First-principles data

According to r²SCAN, NiPtP (P21/m) has a position of the reflectivity dip of 430 nm and a reflectance at the dip minimum of 45 %.
At the r²SCAN level, SrNi6Ga4 (P-6m2) shows a position of the reflectivity dip of 390 nm and a reflectance at the dip minimum of 41 %.
According to r²SCAN, PrCd2 (P6/mmm) has a position of the reflectivity dip of 510 nm and a reflectance at the dip minimum of 49 %.
According to r²SCAN, ScHfNi (Pnma) has a position of the reflectivity dip of 450 nm and a reflectance at the dip minimum of 43 %.
At the r²SCAN level, Sc3AsSe2 (Immm) shows a position of the reflectivity dip of 640 nm and a reflectance at the dip minimum of 15 %.
At the r²SCAN level, BaRhPdSb2 (P4/nmm) shows a position of the reflectivity dip of 450 nm and a reflectance at the dip minimum of 27 %.
At the r²SCAN level, HfVCAs (P63mc) shows a position of the reflectivity dip of 540 nm and a reflectance at the dip minimum of 44 %.
According to r²SCAN, ZrSnS2 (P63/mmc) has a position of the reflectivity dip of 520 nm and a reflectance at the dip minimum of 32 %.
According to r²SCAN, Sr2Ir2Al (Immm) has a position of the reflectivity dip of 470 nm and a reflectance at the dip minimum of 40 %.
At the r²SCAN level, Sr2Pd2Zn (Immm) shows a position of the reflectivity dip of 600 nm and a reflectance at the dip minimum of 46 %.
At the r²SCAN level, antiperovskite Ho3InN shows a position of the reflectivity dip of 460 nm and a reflectance at the dip minimum of 47 %.
At the r²SCAN level, Cu2SF (Imma) shows a position of the reflectivity dip of 420 nm and a reflectance at the dip minimum of 8 %.